Simulation summary

- orthorhombic SrPbHfRuO$_6$ (space group Pmmm): DFT-PBE (remark: doubtful: the cell and its end members may not have kept one structure) energy of mixing from Sr2HfRuO6 and Pb2HfRuO6 in the P4/mmm structure -1.077 meV/atom